DFT results

Calculations on a Sn-for-Al substitution in BeLa$_3$AlS$_7$ (P6$_3$) (1 in 4) with AM05 (remark: doubtful: it includes the strain energy of another functional's geometry) yield a substitution energy of 2.7 eV. Calculations on a Ge-for-As substitution in CuAsSe (Pnma) (1 in 8) with HSE (remark: doubtful: it includes the strain energy of another functional's geometry) yield a substitution energy of 0.1 eV. Calculations on a Cd-for-Cu substitution in Cu$_2$Cr$_3$TaS$_8$ (P2/m) (1 in 4) with PET-OMat-S (machine-learned potential) (remark: not the ground state) yield a substitution energy of -0.2 eV. Calculations on a Re-for-Ge substitution (6-fold site) in γ-trigermanium tetranitride (1 in 12) with SevenNet-l3i5 (machine-learned potential) yield a substitution energy of 1.6 eV. Calculations on Hg substituting for Al (3-fold site) in Ga2Al2N3P (R3m) (1 in 8) with r2SCAN+SOC (remark: doubtful: it includes the strain energy of another functional's geometry) yield a substitution energy of 3.0 eV. With OFR2, we obtain for an In-for-Zn substitution in CdZnGeO$_4$ (Imma) (1 in 4) (remark: doubtful: it includes the strain energy of another functional's geometry) a substitution energy of 0.3 eV. With MS0, we obtain for a Hg-for-Ag substitution in Ag$_2$MnF$_5$ (C2/c) (1 in 8) (remark: doubtful: it includes the strain energy of another functional's geometry) a substitution energy of 0.1 eV. With r²SCAN, we obtain for a Sb-for-Ta substitution (site 1 of 3) in tantalum(IV) selenide (P$\bar{6}$m2) (1 in 12) (remark: doubtful: it includes the strain energy of another functional's geometry) a substitution energy of 3.7 eV. With HSE, we obtain for Si substituting for Sb (site 1 of 2) in hexagonal GeSb4Te7 (P-3m1) (1 in 16) (remark: doubtful: it includes the strain energy of another functional's geometry) a substitution energy of 0.9 eV. With N12, we obtain for a Tl-for-Sn substitution in rock-salt tin(II) selenide (1 in 16) (remark: doubtful) a substitution energy of 0.2 eV. With r2SCAN+D3(BJ)-ATM, we obtain for a Ge-for-Si substitution in gittinsite (CaZrSi$_2$O$_7$) (1 in 6) (remark: doubtful: the cell isn't fully relaxed) a substitution energy of 3.8 eV. Calculations on a Sr-for-Lu substitution in Lu$_3$TlC (Pm$\bar{3}$m) (1 in 24) with r2SCAN+SOC yield a substitution energy of 2.0 eV. With r²SCAN, we obtain for Cr substituting for V (site 4 of 4) in V15Ru (Pm-3m) (1 in 30) a substitution energy of 0.2 eV. With SevenNet-l3i5 (machine-learned potential), we obtain for an Al-for-Mo substitution (site 1 of 3) in Mo$_3$VS$_3$Se$_5$ (P3m1) (1 in 9) (remark: doubtful: it includes the strain energy of another functional's geometry) a substitution energy of 1.3 eV. Calculations on a Ga-for-Al substitution in ZrCuAl$_2$ (P4/mmm) (1 in 16) with optB88-vdW (remark: doubtful: it includes the strain energy of another functional's geometry) yield a substitution energy of 0.0 eV. Calculations on a Gd-for-Mo substitution in scheelite-type barium molybdate(VI) (I4$_1$/a) (1 in 4) with r²SCAN yield a substitution energy of 5.0 eV.